Computed values

| formula | space group | case | functional | remark | result |
|---|---|---|---|---|---|
| Al3Ga3As2Sb4 | Cm, #8 | -1.6% (100) biaxial strain | r²SCAN | - | lattice parameter a 22.13 angstrom; b 4.160 angstrom; lattice constant c 6.856 angstrom; density 4.877 g/cm^3; average nearest-neighbor distance 2.513 angstrom; shortest Sb–neighbor distance in the first coordination shell 2.611 angstrom |
| ordered Sn0.25Si0.75O2 | C2/m, #12 | - | revTPSS | - | direction-averaged hole mass mh (harmonic mean) 1.299 m_e |
| Ta2MoVC4 | C2/m | +2% biaxial strain in the (001) plane | r²SCAN | - | first-shell C bond distance (max.) 2.246 angstrom; strain perpendicular to the (001) plane -1.153 % |
| ordered Hf0.5Ti0.5SiO4 | I-4m2, #119 | - | PBE | - | volume 10.5 Å³ per atom |
| ZrHfCN | R3m, #160 | - | LDA | - | heat of formation -1.64 eV atom⁻¹ |
| Ga2Al3As4Sb | R3m | +1.2% biaxial strain in the (10-10) plane | PBE | - | lattice constant c 51.24 angstrom; density 4.204 g/cm^3; average nearest-neighbor distance 2.519 angstrom; shortest Ga–neighbor distance in the first coordination shell 2.511 angstrom; first-shell Ga bond distance (max.) 2.535 angstrom; strain perpendicular to the (10-10) plane -0.699 % |
| Ti4C3N | R-3m, #166 | constrained to the Hf4C3N lattice | WC | - | N(E) within ~0.2 eV of EF 0.242 states/eV per atom |
| rutile-type rhodium(IV) oxide | - | uniaxially strained by +1.5% along [110] | PBEsol | - | mean strain normal to the load axis -0.254 % |
| Ga4Se3S | P3m1 | +1.8% shear strain between [11-20] and [0001] | SevenNet-l3i5+D3(BJ) (machine-learned potential) | - | strain energy 0.144 meV/atom; shearing stress 0.111 GPa |
| H2CdO2 | - | isolated sheet, both in-plane lattice constants changed by +2% | r²SCAN | without LO-TO splitting | top zone-centre optical mode 3850 cm^-1 |
| AgPt3 | Cmmm, #65 | - | r²SCAN | - | N(E) within ~0.2 eV of EF 0.806 states/eV per atom |
| ZrSi3C2Ge2 | P3m1, #156 | - | PBEsol | - | N(E) within ~0.2 eV of EF 0.309 states/eV per atom |